Simulation summary

crystal & symmetry & case & method & remark & result \\
\hline
amorphous In-Ga-Zn oxide (In:Ga:Zn = 4:1:1) & - & 102 O atoms, defect-free, quenched sample 4 & r2SCAN & not checked against measurements; a learned potential made the glass & initial-state O 1s core-electron binding energy (CEBE) relative to the mean of all O atoms, averaged across the 11 with bonds to 2 In and 1 Ga -0.10 eV; initial-state O 1s core-electron binding energy (CEBE) relative to the mean of all O atoms, averaged across the 3 with bonds to 2 In and 2 Ga 0.22 eV; average O 1s binding energy of the 15 atoms bound to 2 In, 1 Ga and 1 Zn relative to that of all O atoms (initial-state approximation) 0.07 eV; initial-state O 1s core-electron binding energy (CEBE) relative to the mean of all O atoms, averaged across the 4 with bonds to 2 In and 2 Zn -0.02 eV; initial-state O 1s core-level shift (CLS) from the mean binding energy of all O sites, averaged over the 9 with 3 In nearest neighbours -0.45 eV; initial-state O 1s core-electron binding energy (CEBE) relative to the mean of all O atoms, averaged across the 15 with bonds to 3 In and 1 Ga 0.15 eV \\
the reaction CH3NC(CH3)NC* + O* → CH2NC(CH3)NC* + OH* on Rh(111) & - & - & rev-vdW-DF2 & - & carbon-hydrogen distance in the activated complex (bond being broken) 1.39 Å; H-O bond length in the transition state (forming bond) 1.31 Å; magnitude of the TS imaginary frequency with the slab atoms held fixed 1543 cm-1; net QTAIM charge on the adsorbate in the transition state -1.06 e; zero-point vibrational energy correction to the forward reaction barrier -0.17 eV \\
single Mo adatom on Si-substituted Ru(0001) (Si in 1/4 of the top layer) & - & - & transition-state theory on RPBE with PBEsol's prefactor & not checked against measurements; the added element's arrangement is assumed & adatom hop rate per path along the easy diffusion direction at 25 °C 800 s⁻¹; adatom hop rate per path along the easy diffusion direction at 100 °C 70000 s⁻¹; adatom hop rate per path along the easy diffusion direction at 250 °C 1.2e+07 s⁻¹; adatom hop rate per path along the easy diffusion direction at 400 °C 2e+08 s⁻¹ \\
H-terminated Si(110) & - & reaction SiH3CH3(g) + H* → SiH2CH3* + H2(g) (exchange with a surface group; the molecule's Si atom gives one of its own H atoms to the leaving group, and takes the surface's) at a surface Si atom, lateral cell size 1.25 nm² & transition-state theory on rev-vdW-DF2//r2SCAN+rVV10 & not checked against measurements; a lower path may exist & log10 of the reaction rate per free site (s⁻¹) from the gas phase at 1 Torr and 400 °C -12.2; log10 of the reaction rate per free site (s⁻¹) from the gas phase at 1 Torr and 600 °C -8.3; log10 of the reaction rate per free site (s⁻¹) from the gas phase at 1 Torr and 800 °C -5.9; log10 of the reaction rate per free site (s⁻¹) from the gas phase at 1 Torr and 1000 °C -4.2; log10(k/s⁻¹) from the adsorbed state at 400 °C -4.0 \\
Te-substituted 3C-SiC (F-43m, 1.56% of the C sublattice, dopant concentration 7.6×10²⁰ cm⁻³) & - & neutral dopants on a regular lattice, r2SCAN cell of the dopant-free crystal, SOC off & TASK on r2SCAN geometries & not checked against measurements & rigid-band Fermi level above the CBM of the pristine host at the same electron density 0.688 eV; electronic density of states at E$_F$ from the undoped band structure, rigidly filled with the same number of conduction electrons 3.7e+21 per eV per cm³ \\
Co(0001) with an adatom & - & reaction CoCl2* + NH3(g) → CoCl2(NH3)* at the added Co atom (originally bonded to 3 Co), 1.31 nm² cell & RPBE//r2SCAN+rVV10 & not checked against measurements; a state may be metastable & ΔE$_{uptake}$ of the ligand -0.54 eV \\
gaseous In(acac)3⁻ & - & doublet, anion of: tris(acetylacetonato)indium & ωB97X-D3(BJ) & - & Hirshfeld charge of the indium atom 0.75 e; least positive Hirshfeld charge on one acetylacetonato ligand -0.97 e; most positive Hirshfeld charge on one acetylacetonato ligand -0.39 e; Hirshfeld spin population ρ$_{spin}$(In) 0.01; lowest Hirshfeld spin population on one acetylacetonato ligand 0.00; highest Hirshfeld spin population on one acetylacetonato ligand 0.98 \\
bare MgO(100) & - & C atom (bonded to 3 H and N; one of 6 alike) of intact adsorbed ZrCp(NMe2)3, coverage 0.71 per nm² & r2SCAN ΔSCF on r2SCAN+rVV10 geometries & its lab check passed, but had no case like this; a bond of the surface opens & C 1s BE (vs. E$_{vac}$ of the adsorbate-free surface, one-point calibration to experiment) 290.01 eV \\
YAG (Al$_5$Y$_3$O$_{12}$) & No. 230 & $\mathrm{N_{i}}$ defect & r2SCAN & this charge state isn't settled & QTAIM charge of the N atom with the defect in the +3 charge state 0.47 e; QTAIM charge of the N atom with the defect in the +2 charge state 0.19 e; QTAIM charge of the N atom with the defect in the 0 charge state -0.82 e; QTAIM charge of the N atom with the defect in the -1 charge state -1.31 e; QTAIM charge of the N atom with the defect in the -3 charge state -2.18 e \\
h-BN-like Al$_{0.75}$Sc$_{0.25}$N with 16.7% La substitution on the cation sublattice, layers constrained to be planar & - & Al$_{28}$Sc$_{12}$La$_8$N$_{48}$ SQS supercell, one configuration, coherent with wurtzite (0001) at -1% biaxial strain & LDA & not checked against measurements & ΔE vs. wurtzite film 323.7 meV per formula unit \\
sphalerite ZnTe & - & $\mathrm{Hf_{Zn}}$ defect & r2SCAN+rVV10 with HSE06 band edges & - & highest stable charge state 2 e \\
polar o-HfO$_2$ with 6.25% of the cations replaced by In and 1.56% of the O sites left vacant as compensation & - & Hf$_{30}$In$_2$O$_{63}$ SQS (one configuration), (001) film, in-plane strain +2% biaxial, single domain, long axis labelled 1, polarization axis labelled 3 with its sense taken from the fluorite parent & LDA & not checked against measurements & piezoelectric charge constant d$_{33}$,f of a clamped film, perpendicular to the film plane -4.88 pm/V \\
BaF$_2$(111) & - & reaction Ba* + 2 F* + Al(CH3)3(g) → Ba vacancy + BaF(CH3)(g) + AlF(CH3)2(g) at a top Ba atom (originally bonded to 7 F), A = 1.48 nm² per surface cell & r2SCAN+rVV10 & this method missed its lab check on which materials etch & energy of the overall reaction per atom removed 6.73 eV \\
a-In–Ga–Zn–O with cation ratio In:Ga:Zn = 1:4:1 & - & O atom (neighbours Ga at 1.86 Å (which has 4 O), Ga at 1.88 Å (3 O), Zn at 2.12 Å (4 O), Ga at 2.19 Å (5 O); 3.27 Å from the defect) at an O vacancy (charge +1; the missing O was bonded to 1 In and 3 Ga; nearest metals Ga at 1.8 Å, Ga at 2.1 Å, Ga at 2.5 Å, In at 2.5 Å and Ga at 3.2 Å) & LAK on r2SCAN geometries & not checked against measurements; a learned potential made the glass; this form is never the stable one in HSE06 & Fermi contact coupling A$_{iso}$ of ¹⁷O -34.8 MHz; ¹⁷O hyperfine coupling A$_{xx}$ (smallest-magnitude principal value) -25.9 MHz; oxygen-17 principal hyperfine parameter A of intermediate magnitude -26.2 MHz; largest-magnitude principal component of the oxygen-17 hyperfine interaction -52.4 MHz \\
gaseous HfCpF & - & name: (cyclopentadienyl)fluorohafnium & binary-encounter-Bethe (BEB) theory on Hartree-Fock orbitals with an ωB97M-V threshold & not checked against measurements; its ionization threshold is unsure; Hartree-Fock's electronic state may differ from DFT's; spin-contaminated & total electron impact ionisation cross-section at 8 eV 0.413 Å²; total electron impact ionisation cross-section at 10 eV 1.29 Å²; total electron impact ionisation cross-section at 12 eV 2.55 Å²; total electron impact ionisation cross-section at 15 eV 4.11 Å²; total electron impact ionisation cross-section at 20 eV 7.18 Å²; total electron impact ionisation cross-section at 30 eV 11.7 Å² \\
aqueous reaction H3PO4 + In(OH)2(OIn(OH)2(H2O))(H2O) → P(O)(OH)2(OIn(OH)2(H2O)) + In(OH)3(H2O) & - & pure water as a continuum only, non-dissociated solutes at 1 mol/L & ωB97M-V/SMD//B3LYP-D4 & checked against only a few measurements & free-energy change ΔG from reactants to products at 25 °C -13.1 kJ/mol; electronic energy of reaction -5.1 kJ/mol \\
β-ZrF$_4$(-111) slab & - & reaction Zr* + 4 F* + 3 SiCl4(g) → Zr vacancy + ZrFCl3(g) + 3 SiFCl3(g) at a top Zr atom (originally bonded to 6 F), A = 1.80 nm² per surface cell & HSE06-D3(BJ)//r2SCAN+rVV10 & r2SCAN+rVV10 missed its lab check on which materials etch & energy of the overall reaction per atom removed 1.54 eV \\
gaseous Ru(cod)(CO)3⁺ & - & doublet, cation of: tricarbonyl(1,5-cyclooctadiene)ruthenium & ωB97X-D3(BJ) & - & ZPE 5.744 eV \\
an adlayer of cod on Si-terminated PtSi(011) (axes b < a < c) & - & 1.58 nm² cell, cod: 1,5-cyclooctadiene & RPBE//rev-vdW-DF2 & not checked against measurements; a forced packing, past saturation & mean adsorption energy per adsorbate at 3.8 per nm² (negative values mean binding) 0.86 eV \\
amorphous SiCN:H dielectric whose H atomic fraction is 21% (represented by Si$_{46}$N$_{32}$C$_{26}$H$_{28}$) & - & reaction Si-N + HF → Si-F + H-N of one molecule with one Si-N bond, cleavage of one 1.81 Å bond selected for a low-lying TS, attacked Si coordinated to 2 N and 2 C, departing N to 3 Si at 95° and 130° relative to the cleaved bond & r2SCAN+rVV10 & the glass is a bond-switching model; this glass's gap and easiest reactions may be those of defects & zero-point contribution to the precursor-state energy (referenced to the gas-phase molecule and pristine glass) 0.03 eV; ΔE$_{ZPE}$ for the reaction (starting from the free gas and the empty glass) 0.14 eV \\
gas-phase dissociative electron attachment e⁻ + AlMeF2 → AlF2⁻ + CH3 & - & - & r2SCAN-D4//ωB97X-D3(BJ) & not checked against measurements & E$_{th}$ (thermochemical, 0 K) 1.57 eV \\
gas-phase dissociative electron attachment e⁻ + Ru(CO)3(NMe3) → Ru(CO)2(NMe3)⁻ + CO & - & - & ωB97M-V//ωB97X-D3(BJ) & not checked against measurements & E$_{th}$ (thermochemical, 0 K) 1.12 eV \\
the aqueous cleavage of the In-O bond of [In(OH)3-OSi(OH)3]⁻ (a cluster model of a silicate of In) by HF2⁻ & - & 3 further explicit waters, etchant at 1 mol/L, a path on which the metal first binds the new group & ωB97M-V/SMD//B3LYP-D4 & this method missed its lab check; the change with temperature is unreliable; continuum solvation is poor at so high a charge; the metal has fewer neighbors than in many solids, so may react far more easily than its film; the metal may hold too few waters; ωB97M-V's barriers on metals are below measured ones; forms with a further bridge, which can be much lower, were left out & maximum Gibbs energy rise from the reactants or any minimum to a later transition state at 80 °C 27.5 kJ/mol; log10 of the per-bond transition state theory rate in s⁻¹ at 80 °C in 1 M etchant 8.8 \\
the first transition state in the aqueous cleavage of the Si-O bond of Si(OH)3-OH by H3PO4 & - & 3 further explicit waters, etchant at 1 mol/L, associative path; at this point: Si-O forms & ωB97M-V/SMD//B3LYP-D4 & - & Wiberg bond index of the Si–O bond to the leaving group 0.75; central Si atomic charge (IAO) 1.91 e; IAO-derived partial atomic charge on the O being displaced -0.91 e; Wiberg bond index of the forming Si–O bond 0.25 \\
SiCl$_2$I* → SiCl$_2$* + I* on C49 TiSi$_2$(021) (Si-terminated, a < c < b setting) & - & - & harmonic transition-state theory on r2SCAN+rVV10//rev-vdW-DF2 & the same calculation in rev-vdW-DF2 missed its lab check on barriers & log10 of the backward rate constant in site⁻¹ s⁻¹ at 300 °C and unit coverages 2.5 \\
amorphous In-Ga-Zn oxide (In:Ga:Zn = 2:1:1) & - & O atom (bonded to 2 In and 1 Ga at 1.85 to 2.09 Å), defect-free, quenched sample 6 & LAK on r2SCAN geometries & such values missed their lab check; a learned potential made the glass & ¹⁷O C_Q 4.24 MHz \\
HCl* on Al/Ni-terminated NiAl(110) precovered with 8.5 Cl*/nm² & - & lateral cell area: 0.94 nm² & rev-vdW-DF2 & this method missed its lab check on clean surfaces & adsorbate binding energy (negative = attractive) -0.14 eV; ΔE$_{ads}$ relative to the clean surface (positive = weaker adsorption) 0.09 eV \\
P21/c monoclinic phase of HfO$_2$ with Gd dopants at 6.25% of cation sites and charge-neutralizing O vacancies at 1.56% of sites & - & coherent with the (001) plane of the polar phase at -2% biaxial strain, in its own most stable orientation, one SQS supercell (Hf$_{30}$Gd$_2$O$_{63}$) & r2SCAN & not checked against measurements & shortest cell edge in the pseudocubic setting 4.948 Å; intermediate pseudocubic lattice parameter 5.162 Å; maximum pseudocubic lattice parameter 5.401 Å \\
interstitial H near the interfaces of HfO$_2$ on an interfacial SiO$_2$ layer on Si(001) & - & depth 1.0 Å in Si at interface 1 (top (001) Si face against SiO$_2$), bonded to 2 Si in charge state +1 and to 1 Si in charge state -1 & HSE06 & one site in one model & total spin magnetic moment (q = 0) 1 Bohr magnetons; length of the shortest bond formed by the H atom, with Si, charge state 0 1.554 Å; IAO charge of the H atom, charge state 0 -0.18 e; Hirshfeld spin moment of the Si atom carrying the most spin, charge state 0 0.27 Bohr magnetons \\
the aqueous conversion of [Ga(NH3)(OH)(H2O)4]²⁺ (octahedral, singlet) to [Ga(NH3)(OH)(H2O)3]²⁺ (trigonal bipyramidal, singlet) & - & balanced by liquid water & LC-ωPBE-D3(BJ)/SMD//B3LYP-D4 with no outer waters & not checked against measurements & standard Gibbs free energy change at 25 °C 7.7 kJ/mol \\
substitutional defect Ru_Mo in an unsupported 2H-MoSe$_2$ sheet one monolayer thick & - & - & HSE06 & may be a broken-symmetry spin state; such sites, shapes and spins missed their lab check & total spin moment, charge state -1 1 Bohr magnetons \\
reaction Mo(N(CH3)2)2* + H* → Mo(N(CH3)2)* + HN(CH3)2* on Mo(110) & - & - & RPBE//rev-vdW-DF2 & this method puts whole depositions too far uphill & energy change of the surface reaction, each species adsorbed on its own 1.08 eV \\